According to HSE06@PBE, the (100) face of Pb3CdTe4 (space group C2/m) (d_slab = 21.9 Å) has a calculated smallest direct gap of 1.113 eV.
According to PBE0+D3(BJ)-ATM, the (010) surface of NbVO5 (space group Cm) (5.5 Å film) has a calculated smallest direct gap of 4.230 eV.